orthorhombic CrFr2Se2 (space group Ibam, No. 72) | r2SCAN+rVV10 | c-axis electron effective mass 3.4 mₑ | electron effective mass m_e* along the a direction 14 mₑ